Simulation summary

Task: estimate the r2SCAN+rVV10 result for orthorhombic Cs1 Cu1 Nd1 Te3 in Cmcm (remark: 4f levels left out).
Answer: computed band gap 0.0 eV

Task: estimate the DFT-r2SCAN result for Y3CH in C2/m.
Answer: computed band gap 0.0 eV

Q: What does r2SCAN+rVV10 give for orthorhombic Al3 In2 Sb5 in C2221?
A: The computed band gap is 1.3 eV.

Task: estimate the DFT-HSE06 result for Ti5O9(SO3) in P-1.
Answer: computed band gap 3.9 eV